Calculated properties

MnCa<sub>3</sub>O<sub>4</sub> (C2/m), biaxially strained by -0.5% in the (010) plane / PET-OMat-S+D3(BJ) (machine-learned potential) / strain energy E<sub>s</sub> 0.486 meV atom⁻¹ / average in-plane normal stress (+ tensile, − compressive) -1.194 GPa
AlScGaInSe<sub>6</sub> (Cm) / GGA-PBE / average first-shell bond length around the Se site 2.629 Å